DD-PBE0 on HSE06 geometries run on sapphire (Al2O3), Os dopant on an Al site (Os_Al), charge state +3, total spin 1, approximate point group C1 finished: net spin on all the Al atoms = 0.04 electrons, net spin on all the O atoms = 0.62 electrons, net spin on all the Os atoms = 1.34 electrons
r2SCAN on HSE06 geometries run on Si2N2O (space group Cmc21), Al on Si's site next to Al on Si's site, charge -1, spin 1/2, about C1 symmetry finished: net spin on all the Al atoms = -0.01 electrons, net spin on all the N atoms = 0.94 electrons, net spin on all the O atoms = 0.07 electrons, net spin on all the Si atoms = 0.01 electrons
r2SCAN on HSE06 geometries run on AlN, Ti-Li pair (Ti_Al–Li_Al), charge state +1, total spin 1, approximate point group C1 (remark: the ground state is unsure) finished: net spin on all the Al atoms = -0.01 electrons, net spin on all the Li atoms = 0.07 electrons, net spin on all the N atoms = 1.94 electrons, net spin on all the Ti atoms = 0.00 electrons
HSE06 run on 4H-SiC (space group P6_3mc, hexagonal), vanadium dopant on a Si site paired with an Al dopant on a Si site, 4H crystal, complex on hexagonal (h) and cubic (k) silicon sites, Q = -1, electron spin 1/2, roughly Cs geometry finished: net spin on all the Al atoms = 0.00 electrons, net spin on all the C atoms = -0.08 electrons, net spin on all the Si atoms = 0.06 electrons, net spin on all the V atoms = 1.02 electrons